With r²SCAN+rVV10, we obtain for C11H10AuCl4N in P-1 a hole mass 12° off [01−1] of 16 mₑ and a hole effective mass at 25° from the normal to the ac plane of 45 mₑ.
With r²SCAN+rVV10, we obtain for C11H15N3OS in P-1 a magnitude of the S quadrupole coupling constant of 33.6 MHz and a highest ν_NQR(S) of 19.2 MHz.
Calculations on KLiBe2As2 in P-3m1 with r2SCAN yield an average Bader volume of K of 21.3 Å3, an average Bader volume of Li of 3.8 Å3, an average Bader volume of Be of 3.2 Å3 and an average Bader volume of As of 40.8 Å3.
Calculations on Nb3Au2 in I4/mmm with r2SCAN yield a worst-axis ρ0λ of 17.0 ×10⁻¹⁶ Ω m².
With r2SCAN, we obtain for InGa4Bi in P6/mmm a volume-normalized absorption cross section of a small nanosphere in water (400–700 nm) of 6.7 μm²/μm³ and a volume-normalized absorption cross section of a small nanosphere in water (700–1350 nm) of 2.0 μm²/μm³.
With r2SCAN, we obtain for YPd4Sn12 in Im-3 a spectral reflectance R(λ) at 450 nm of 64 %, a spectral reflectance R(λ) at 550 nm of 70 %, a spectral reflectance R(λ) at 633 nm of 66 % and a spectral reflectance R(λ) at 650 nm of 66 %.
With r²SCAN+rVV10, we obtain for CuC12N4H8Br2 in P-1 an average Cu Bader charge of 1.01 e, an average C Bader charge of 0.36 e, an average N Bader charge of -1.30 e, an average H Bader charge of 0.13 e and an average Br Bader charge of -0.58 e.
With r2SCAN, we obtain for Ni3Cu in P-6m2 a shear modulus μ of 85.3 GPa, a modulus of elasticity of 223 GPa, a Poisson ratio (ν) of 0.31, a density of 9.24 g/cm³, a bulk modulus −V(∂P/∂V) of 195 GPa and a universal anisotropy of 0.25.